Ru2Ir [Immm], (100) surface, 6.8 Å film by r2SCAN => work function 4.4 eV